Crystal	Space group	System	Theory	Remark	E_surf [J/m²]
MoTe	P63/m	(11-20) surface	PBEsol	-	0.06
SrNi₄Zn₈(100)	I4/mmm	spin polarisation off	r²SCAN	-	1.10
CsI4	P21/c	(10-1) surface	r2SCAN+rVV10	-	0.20
Sr₂(CN₂)F₂(0001)	P-3m1	-	r2SCAN+rVV10	-	0.53
HoAu₂Zn₉(111)	I4₁/amd	-	r²SCAN	-	1.26
CaPt₂Zn₄(210)	P4₂/mnm	-	r²SCAN	-	1.16
CsZnTl4	Immm	(031) surface	RPBE	perhaps lowered by a distortion	0.07
ZrMoO4	I41/amd	(111) surface	r²SCAN	-	1.25
PbAs₂O₆(11-22)	P-31m	-	r²SCAN	-	0.56
AgInSeS(101)	I2₁2₁2₁	-	r²SCAN	-	0.38
ordered Mg₀.₄Cd₀.₆Se(130)	Cmc2₁	-	r2SCAN+rVV10	-	0.51
Zr₃Zn₃N(100)	Fd-3m	-	PBEsol	-	2.05
SrPd₂Zn₃(20-21)	P6/mmm	-	r²SCAN	-	1.01
GaPb2Sb	I-42d	(001) surface	r2SCAN+rVV10	-	0.61
Y₂PdZn₁₆(01-12)	R3m	-	r²SCAN	-	1.27
MoIn₃Al₈Sb₁₂(101)	P1	-	r2SCAN+rVV10	-	0.67
La2Pt4B	C2/m	(001) surface	r²SCAN	-	0.78
Zn₃Te₂Se(132)	Imm2	-	r²SCAN	-	0.34
Tb₃AlC(100)	Pm-3m	-	r2SCAN+rVV10	-	1.31
TaCu(001)	P4/nmm	-	r2SCAN+rVV10	-	2.22
TmCuPb(10-12)	P6₃mc	another cut of the same face	r²SCAN	-	1.18
potassium dititanate(111)	C2/m	-	r2SCAN+rVV10	-	0.66
Er₂Co₂Sn(111)	Cmmm	-	r²SCAN	-	1.37
CuScS₂(10-11)	P3m1	-	r2SCAN+rVV10	may be polar	0.75